DFT results

a bilayer of GaSe-type In2SSe (S-In-In-Se from the bottom) midway between AbbA BaaB and AbbA CbbC stacking (atomic planes listed from the bottom, A/B/C for anions and a/b/c for cations) was studied in HSE06-D3(BJ) on r2SCAN+rVV10 geometries (remark: not checked against measurements; sensitive to the layer spacing, which this method didn't relax), where its energy relative to AbbA BaaB stacking equals 23.58 meV per unit cell.